r²SCAN+D3(BJ) predicts that IrSeSO<sub>8</sub> in Cm has a calculated band gap of 0.00 eV.
rVV10 gives Ta<sub>4</sub>NbSe<sub>10</sub> in Cm a DOS near E<sub>F</sub> (about ±0.4 eV) of 0.656 states/eV per atom.
r2SCAN meta-GGA gives Na2LaYSe4 in P2/m a mean atomic volume of 27.0 Å3/atom.
DFT (PBEsol) gives cesium hexabromoplatinate(IV) (Cs<sub>2</sub>PtBr<sub>6</sub>) in Fm-3m (fixed Cs<sub>2</sub>NpBr<sub>6</sub> cell) a VRH shear modulus G of 3.97 GPa, a modulus of elasticity (Hill average) of 9.47 GPa, an elastic stiffness c11 of 9.98 GPa, an elastic stiffness c12 of 2.73 GPa and an elastic stiffness c44 of 4.21 GPa.